reaction Ru(C6H6)(chd)(g) + SiCl4(g) + H2(g) → RuSi(s) + 2 C6H6(g) + 4 HCl(g), chd: 1,3-cyclohexadiene by RPBE//rev-vdW-DF2 (remark: this method missed its lab check, putting depositions too far uphill) -> electronic reaction energy 0.21 eV, reaction free energy with each gas at 1 bar (200 °C) -2.12 eV, reaction free energy with each gas at 1 bar (300 °C) -2.56 eV, reaction free energy with each gas at 1 bar (400 °C) -2.99 eV
reaction Mo(N(CH3)2)4(g) + 2 Si2H6(g) → Mo(s) + 4 SiH3N(CH3)2(g) by optB88-vdW//rev-vdW-DF2 (remark: this method missed its lab check, putting depositions too far uphill) -> electronic reaction energy -2.78 eV, reaction free energy with each gas at 1 bar (200 °C) -3.49 eV, reaction free energy with each gas at 1 bar (300 °C) -3.64 eV, reaction free energy with each gas at 1 bar (400 °C) -3.79 eV
reaction 8/7 MoSi2(s) + MoBr4(g) → 3/7 Mo5Si3(s) + SiBr4(g) by optB88-vdW//rev-vdW-DF2 (remark: this method missed its lab check, putting depositions too far uphill) -> electronic reaction energy -1.63 eV, reaction free energy with each gas at 1 bar (200 °C) -1.49 eV, reaction free energy with each gas at 1 bar (300 °C) -1.46 eV, reaction free energy with each gas at 1 bar (400 °C) -1.43 eV
reaction RuCl4(g) + Si2H6(g) → Ru(s) + 2 SiCl2(g) + 3 H2(g) by optB88-vdW//rev-vdW-DF2 (remark: this method missed its lab check, putting depositions too far uphill) -> electronic reaction energy -2.27 eV, reaction free energy with each gas at 1 bar (200 °C) -4.19 eV, reaction free energy with each gas at 1 bar (300 °C) -4.55 eV, reaction free energy with each gas at 1 bar (400 °C) -4.91 eV
reaction MoF6(g) + 7 SiH2Cl2(g) → MoSi2(s) + 7/2 SiCl4(g) + 3/2 SiF4(g) + 7 H2(g) by r2SCAN+rVV10//rev-vdW-DF2 (remark: this method missed its lab check, putting depositions too far uphill) -> electronic reaction energy -8.59 eV, reaction free energy with each gas at 1 bar (200 °C) -10.13 eV, reaction free energy with each gas at 1 bar (300 °C) -10.39 eV, reaction free energy with each gas at 1 bar (400 °C) -10.67 eV
the reaction RhH(PF3)4(g) + 1/8 (CH3)3CNH2(g) → Rh(s) + 4 PF3(g) + 1/2 CH4(g) + 1/8 NH3(g) by RPBE//rev-vdW-DF2 (remark: this method missed its lab check, putting depositions too far uphill) -> electronic reaction energy 1.13 eV, reaction free energy with each gas at 1 bar (200 °C) -1.66 eV, reaction free energy with each gas at 1 bar (300 °C) -2.20 eV, reaction free energy with each gas at 1 bar (400 °C) -2.72 eV
the reaction 1.321 TaSi2(s) + TaBr5(g) → 0.4643 Ta5Si3(s) + 5/4 SiBr4(g) by rev-vdW-DF2 (remark: this method missed its lab check, putting depositions too far uphill) -> electronic reaction energy 0.05 eV, reaction free energy with each gas at 1 bar (200 °C) -0.07 eV, reaction free energy with each gas at 1 bar (300 °C) -0.09 eV, reaction free energy with each gas at 1 bar (400 °C) -0.11 eV
reaction 3 Mo(PF3)6(g) + 1/3 Si3H8(g) → Mo3Si(s) + 18 PF3(g) + 4/3 H2(g) by RPBE//rev-vdW-DF2 (remark: this method missed its lab check, putting depositions too far uphill) -> electronic reaction energy 4.23 eV, reaction free energy with each gas at 1 bar (200 °C) -9.43 eV, reaction free energy with each gas at 1 bar (300 °C) -12.00 eV, reaction free energy with each gas at 1 bar (400 °C) -14.51 eV
reaction 5 Al(CH3CH(CH2)CH3)3(g) + TiCpCl3(g) → Al3Ti(s) + AlCp(g) + AlCl3(g) + 15 CH3C(CH2)CH3(g) + 15/2 H2(g) by rev-vdW-DF2 (remark: this method missed its lab check, putting depositions too far uphill) -> electronic reaction energy 11.35 eV, reaction free energy with each gas at 1 bar (200 °C) -3.80 eV, reaction free energy with each gas at 1 bar (300 °C) -6.48 eV, reaction free energy with each gas at 1 bar (400 °C) -9.18 eV
the reaction 1/2 [CoCl2]2(g) + 3 SiH3CH3(g) → CoSi2(s) + SiCl2(g) + 3 H2(g) + 3 CH4(g) by optB88-vdW//rev-vdW-DF2 (remark: this method missed its lab check, putting depositions too far uphill) -> electronic reaction energy -2.98 eV, reaction free energy with each gas at 1 bar (200 °C) -4.57 eV, reaction free energy with each gas at 1 bar (300 °C) -4.90 eV, reaction free energy with each gas at 1 bar (400 °C) -5.23 eV
the reaction 5 Rh(acac)(CO)2(g) + 3 SiHCl3(g) + 11/2 H2(g) → Rh5Si3(s) + 5 CH3CCH(g) + 5 CH2CO(g) + 10 CO(g) + 9 HCl(g) + 5 H2O(g), acac: acetylacetonate by optB88-vdW//rev-vdW-DF2 (remark: this method missed its lab check, putting depositions too far uphill) -> electronic reaction energy 23.95 eV, reaction free energy with each gas at 1 bar (200 °C) 7.20 eV, reaction free energy with each gas at 1 bar (300 °C) 3.97 eV, reaction free energy with each gas at 1 bar (400 °C) 0.79 eV
the reaction NbCp(CO)4(g) + 4 SiH3Cl(g) → NbSi2(s) + 5/3 CH3CCH(g) + 2 SiCl2(g) + 4 CO(g) + 31/6 H2(g) by RPBE//rev-vdW-DF2 (remark: this method missed its lab check, putting depositions too far uphill) -> electronic reaction energy 6.20 eV, reaction free energy with each gas at 1 bar (200 °C) 0.62 eV, reaction free energy with each gas at 1 bar (300 °C) -0.44 eV, reaction free energy with each gas at 1 bar (400 °C) -1.50 eV